DFT results

Compound  Space group  Functional  Result
C23H18Ag2N12  P1  r2SCAN+rVV10 shifted to the HSE06 gap  static refractive index n(0) 1.75; electronic contribution to the dielectric constant 3.06; index of refraction n for 589 nm light 1.79; optical birefringence (λ → ∞) 0.283; 589 nm birefringence 0.315; Vd 23
rhombohedral K3PbPu3Se8  #166  r2SCAN+rVV10  electric field gradient Vzz at K 1.06 ×10²¹ V/m²; K-site field-gradient asymmetry parameter 0.87; magnitude of the K quadrupole coupling constant 1.54 MHz; highest zero-field quadrupole resonance frequency of the K nuclei 0.862 MHz; electric field gradient Vzz at Pb -2.26 ×10²¹ V/m²; Pb-site field-gradient asymmetry parameter 0.24